We ran PBEsol ΔSCF on r2SCAN+rVV10 geometries on an N atom (in C7H11HfN; bonded to 2 C and Hf; accepting an H bond from O) of the adsorbed product of the step O-H* + O-Hf(C5H5)(NMe2)2* → (O)2Hf(C5H5)(NMe2)* + HNMe2 (earlier: HfCp(NMe2)3 binds at O-H and loses NMe2 as HNMe2) on a-SiO2 (4.1 OH/nm²) (coverage 0.69 per nm²) (remark: not checked against measurements; one small patch, and a learned potential made the glass; the surface is metastable, as it has a lower form; the product may have lower forms) and found that its core-level N 1s binding-energy shift (relative to N bonded to 2 C and Hf in gaseous HfCp(NMe2)3) is 0.85 eV.